DFT results

SrRhGe₃ in #107 was studied in DFT (PBEsol), where its density of states within about 0.2 eV of the Fermi energy equals 0.349 states/eV per atom, its polycrystalline shear modulus in the Voigt-Reuss-Hill approximation equals 40.90 GPa, its VRH-averaged elastic modulus E equals 106.7 GPa, its elastic stiffness c11 equals 143.4 GPa, its elastic stiffness c12 equals 55.01 GPa and its elastic stiffness c13 equals 67.37 GPa.
Hf₃Co₂Au₃ in #189 was studied in vdW-DF-C09, where its density of states within about 0.2 eV of the Fermi energy equals 0.597 states/eV per atom.
The (112̄0) face of kotulskite (PdTe) (10.4 Å film) was studied in DFT (PBEsol), where its density of states within about 0.2 eV of the Fermi energy equals 0.585 states/eV per atom.
Within DFT (PBEsol), the (112̄0) face of ordered Mg₂IrGe₀.₅Si₀.₅ in #187 (10.5 Å film) is found to have a density of states within about 0.2 eV of the Fermi energy of 0.448 states/eV per atom.